Task: estimate the r2SCAN+U result for CuVO3 (C2/c).
Answer: crystal density 4.51 g/cm^3 and decomposition energy ΔEd (compound minus competing phases) 49 meV atom⁻¹

Q: What does r²SCAN give for BaHf15O31 (barium hafnium oxide) (P1, no. 1)?
A: The crystal density is 9.72 g/cm^3, the decomposition energy ΔEd (compound minus competing phases) is 91 meV atom⁻¹ and the cohesive energy (E_coh) is 7.64 eV atom⁻¹.

Task: estimate the r2SCAN+rVV10 result for CsSr4N8 (cesium strontium nitride) (Fmmm, no. 69).
Answer: crystal density 4.05 g/cm^3, decomposition energy ΔEd (compound minus competing phases) 50 meV atom⁻¹, cohesive energy (E_coh) 4.23 eV atom⁻¹ and DOS at the Fermi level 0.16 per eV per atom

Task: estimate the r²SCAN result for BaTeO2F4 (P1, no. 1).
Answer: crystal density 5.22 g/cm^3, decomposition energy ΔEd (compound minus competing phases) 27 meV atom⁻¹ and cohesive energy (E_coh) 4.19 eV atom⁻¹

Q: What does r²SCAN give for Cs2CaBeCl6 (Fm-3m)?
A: The crystal density is 3.34 g/cm^3, the decomposition energy ΔEd (compound minus competing phases) is 159 meV atom⁻¹ and the cohesive energy (E_coh) is 3.65 eV atom⁻¹.

Task: estimate the r²SCAN result for intermetallic ZrCu2Cd (Fm-3m, no. 225).
Answer: crystal density 8.58 g/cm^3, decomposition energy ΔEd (compound minus competing phases) 2 meV atom⁻¹, cohesive energy (E_coh) 3.81 eV atom⁻¹ and DOS at the Fermi level 0.33 per eV per atom

Q: What does r2SCAN+rVV10 give for HgIn2SnSe2S4 (I41/amd)?
A: The crystal density is 5.52 g/cm^3, the decomposition energy ΔEd (compound minus competing phases) is 42 meV atom⁻¹ and the cohesive energy (E_coh) is 3.27 eV atom⁻¹.

Q: What does r2SCAN+rVV10 give for Ti2O3(HF)(OH)F·2H2O (P-1)?
A: The crystal density is 2.66 g/cm^3, the decomposition energy ΔEd (compound minus competing phases) is 32 meV atom⁻¹ and the cohesive energy (E_coh) is 4.76 eV atom⁻¹.